HfTiPdCu (P4mm) by DFT-LDA => density of electronic states g(E) within roughly 0.2 eV on either side of the Fermi level 0.553 states/eV per atom
AuCu3Sn2Bi2 (P3m1), (11-20) facet, film thickness 10.7 Å by HSE06 hybrid DFT => density of electronic states g(E) within roughly 0.2 eV on either side of the Fermi level 0.324 states/eV per atom